Simulation summary

Formula & Case & Functional & Remark & log10 reaction rate (s⁻¹ per free site, from the gas, 1 Torr, 100 °C) & log10 reaction rate (s⁻¹ per free site, from the gas, 1 Torr, 200 °C) & log10 reaction rate (s⁻¹ per free site, from the gas, 1 Torr, 300 °C) & log10 reaction rate (s⁻¹ per free site, from the gas, 1 Torr, 400 °C) \\
\hline
α-cristobalite SiO2(101) surface with 4.9 single silanol groups/nm² & reaction O-Ta(NMe2)4* + NH2 → O-Ta(NMe2)3(NMeCH2)* + NH3 (hydrogen abstraction by a radical; following O-H* + Ta(NMe2)5 → O-Ta(NMe2)4* + HNMe2; the grafted Ta is bonded to one O of the surface), 1.63 nm² cell & transition-state theory on HSE06-D3(BJ)//r²SCAN+rVV10 & not checked against measurements; depends by tenths of an eV on whether the radical is hydrogen-bonded; depends on whether the radical takes a hydrogen bond & 3.8 & 3.8 & 3.8 & 3.8 \\